| Formula | Space group | Case | Method | Remark | Result |
|---|---|---|---|---|---|
| tetragonal GeO2 | - | complex formed by a nitrogen-for-oxygen substitution and a fluorine-for-oxygen substitution, charge +1, spin 1/2, about C2v symmetry, nucleus: O with 3 Ge at 1.89 to 1.90 Å, 2.65 Å from the atom with the most spin, mean of 4 alike | r2SCAN on HSE06 geometries | in a test radical the isotropic part was over 25% off the all-electron value | isotropic ¹⁷O hyperfine coupling a -7.21 MHz; axial ¹⁷O hyperfine coupling b (A∥ = a + 2b) -4.51 MHz |
| polar orthorhombic HfO2 | Pca2_1 | complex formed by a silicon-for-hafnium substitution and a magnesium-for-hafnium substitution, charge -3, spin 1/2, about C1 symmetry, nucleus: O with 3 Hf at 2.07 to 2.14 Å, 2.72 Å from the atom with the most spin | HSE06 | the electron may be partly the host's own | isotropic ¹⁷O hyperfine coupling a -39.5 MHz; axial ¹⁷O hyperfine coupling b (A∥ = a + 2b) -3.86 MHz; quadrupole coupling eQVzz/h of ¹⁷O -1.43 MHz; field-gradient asymmetry η 0.89; net spin on the atom (in its Voronoi cell) 0.045 electrons; net s spin on the atom (in its PAW sphere) 0.004 electrons |
| m-ZrO2 | - | complex formed by an yttrium-for-zirconium substitution and a nitrogen-for-oxygen substitution, charge +3, spin 1/2, on the O site with 3 Zr at a mean 2.09 Å, about C1 symmetry, nucleus: O with 4 Zr at 2.13 to 2.27 Å, 2.56 Å from the atom with the most spin | r2SCAN on HSE06 geometries | in a test radical the isotropic part was over 25% off the all-electron value | isotropic ¹⁷O hyperfine coupling a -10.4 MHz; axial ¹⁷O hyperfine coupling b (A∥ = a + 2b) -3.52 MHz |
| ordered Hf0.5Zr0.5O2 | Pc | complex formed by a silicon-for-hafnium substitution and a gallium-for-hafnium substitution, polar orthorhombic phase, Hf and Zr in alternate (001) planes, charge 0, spin 1/2, about C1 symmetry, nucleus: O with 1 Ga at 1.89 Å, 1 Zr at 2.15 Å and 1 Hf at 2.22 Å, 2.99 Å from the atom with the most spin | r2SCAN on HSE06 geometries | a lower, rearranged state exists; in a test radical the isotropic part was over 25% off the all-electron value | isotropic ¹⁷O hyperfine coupling a -4.51 MHz; axial ¹⁷O hyperfine coupling b (A∥ = a + 2b) -3.85 MHz |
| monoclinic Ga2O3 | - | cadmium-for-gallium substitution, charge 0, spin 1/2, on the Ga site with 6 O at a mean 2.00 Å, about C1 symmetry, nucleus: O with 2 Ga at 1.81 to 1.90 Å and 1 Cd at 2.17 Å, 3.42 Å from the atom with the most spin | DD-PBE0 on HSE06 geometries | - | isotropic ¹⁷O hyperfine coupling a -4.98 MHz; axial ¹⁷O hyperfine coupling b (A∥ = a + 2b) -8.84 MHz; quadrupole coupling eQVzz/h of ¹⁷O 4.38 MHz; net spin on the atom (in its Voronoi cell) 0.050 electrons |
| theta-Al2O3 | - | complex formed by a magnesium-for-aluminum substitution and a hafnium-for-aluminum substitution, charge -1, spin 1/2, on the Al site with 6 O at a mean 1.93 Å and the Al site with 6 O at a mean 1.93 Å, about C1 symmetry, nucleus: O with 2 Al at 1.75 to 1.82 Å and 1 Hf at 2.05 Å, 2.05 Å from the atom with the most spin | r2SCAN on HSE06 geometries | in a test radical the isotropic part was over 25% off the all-electron value | isotropic ¹⁷O hyperfine coupling a -39.0 MHz; axial ¹⁷O hyperfine coupling b (A∥ = a + 2b) -8.58 MHz |
| α-quartz SiO2 | P3221 | S on O's site next to Sn on Si's site, charge +3, spin 1/2, about C1 symmetry, nucleus: O with 2 Si at 1.61 to 1.62 Å, 2.97 Å from the atom with the most spin | r2SCAN on HSE06 geometries | in a test radical the isotropic part was over 25% off the all-electron value | isotropic ¹⁷O hyperfine coupling a -13.9 MHz; axial ¹⁷O hyperfine coupling b (A∥ = a + 2b) -4.39 MHz |
| rutile TiO2 | - | cobalt-for-titanium substitution, charge +1, spin 1, about C1 symmetry, nucleus: O with 3 Ti at 1.87 to 2.01 Å, 2.79 Å from the atom with the most spin | HSE06 | this charge is never the stable one | isotropic ¹⁷O hyperfine coupling a -2.00 MHz; axial ¹⁷O hyperfine coupling b (A∥ = a + 2b) -1.67 MHz; quadrupole coupling eQVzz/h of ¹⁷O -1.81 MHz; field-gradient asymmetry η 0.88; net spin on the atom (in its Voronoi cell) 0.018 electrons; net s spin on the atom (in its PAW sphere) 0.001 electrons |